At the LDA level, a neutral Sn-on-Y antisite (Sn_Y) in SnYMg₂N (P4/mmm) (30-atom supercell, referenced to the pure elements) (remark: doubtful: it includes the strain energy of another functional's geometry) shows a formation enthalpy of 4.06 eV.